Crystal & Case & Method & Remark & s-projected atomic spin population (PAW sphere) [electrons] & p-orbital spin population in the atom's PAW sphere [electrons] & d component of the site-projected spin magnetisation (PAW sphere) [electrons] \\
\hline
amorphous indium gallium zinc oxide with an atomic ratio of In:Ga:Zn = 2:1:2 & In atom (neighbours O at 2.10, 2.11, 2.11, 2.14 and 2.28 Å; nearest metal Zn at 3.11 Å; 4.27 Å from the defect) at interstitial H (charge 0; as H on metal; nearest metals Zn at 1.7 Å, In at 2.0 Å, Zn at 3.1 Å, In at 3.2 Å and Ga at 3.3 Å) & HSE06 on r2SCAN geometries & a learned potential made the glass; the structure isn't a minimum in HSE06; this form is never the stable one in HSE06 & -0.004 & -0.002 & 0.001 \\